Compound  Symmetry  Theory  Remark  Net moment [μB per atom]
B₃NiTi  Cmcm, #63  r2SCAN  the magnetic order is undecided  0.06
F₂₅Li₂Mg₂₂N₇  Amm2, #38  r2SCAN+rVV10  -  0.00
O₇W₂Y₂  I4₁/a, #88  r2SCAN+U  -  0.36
LiNi₂SbTe₂  P6₃/mmc, #194  r2SCAN  -  0.00
B₂LaO₆Sc  P2₁/m, #11  r2SCAN  -  0.00
AsNb₈S  P4mm, #99  r2SCAN  -  0.00
As₅Co₈Ge₃  Pm, #6  r2SCAN  -  0.00
Be₄S₅Zn  I-4, #82  r2SCAN  -  0.00
Cu₃I₂Se  Imm2, #44  r2SCAN  -  0.00
RhSc₄Sn₄  C2/m, #12  r2SCAN  -  0.00
CuGa₂N₄Ta  Pmn2₁, #31  r2SCAN  -  0.00
InZnZr  P6₃/mmc, #194  r2SCAN  -  0.00